DFT results

At the HISS level, substitutional Sn on an In site with added F near the amorphous HfO2/amorphous In2O3 interface (6.6 Å from interface 1 on the amorphous In2O3 side) (remark: one site in one model; the glass itself may hold the carrier; the passivant doesn't stay bonded at the defect; includes a wider rearrangement of the stack; involves a charge at which the stack's own anions bond to each other; the same calculation in HSE06 missed its lab check) shows an ε(+2/0) − E_VBM, a-In2O3 of 2.30 eV.